First-principles data

SrInGaO4 (#74) | HSE06 hybrid DFT | enthalpy of formation: -2.06 eV atom⁻¹
GePbC2 (P3m1) | r2SCAN+rVV10 | a-axis length: 3.287 Å | c-axis lattice parameter: 26.05 Å | density ρ: 8.280 g/cm^3 | mean nearest-neighbour distance: 2.005 Å | minimum first-shell coordination distance d_min of C: 1.524 Å | maximum first-shell C–neighbour separation r_max: 2.297 Å
Hf4Ru5Zn (#123), at 15 GPa | PBEsol+DMFT | calculated energy band gap: 0.00 eV
Hf3VNi4 (#123) | r2SCAN meta-GGA (remark: doubtful) | μ_orb of the most magnetic element: 0.013 μB